First-principles data

When Pt on the Si site (PtSi) in 3C-carborundum (space group F-43m) (total spin moment of 0 μB in the +2 charge state and 1 μB in the +1 charge state) is calculated with HSE06 + one-dimensional multiphonon theory (remark: the same atoms are lower as another defect; the carrier changes its orbital on the way; from an extrapolated curve; other routes probably dominate; such values missed their lab check badly, and real capture can be far faster), the electron-capture cross section of the +2 charge state at 300 K, direct multiphonon process is 3.2e-20 cm², the electron-capture cross section of the +2 charge state at 150 K, direct multiphonon process is 2.9e-20 cm², the electron-capture cross section of the +2 charge state at 450 K, direct multiphonon process is 7.2e-20 cm², the electron trapping coefficient at 300 K via direct multiphonon emission, trap charge state +2 prior to capture is 6.7e-13 cm³/s and the activation energy of the electron capture cross-section near 300 K, charge state +2 is 0.03 eV.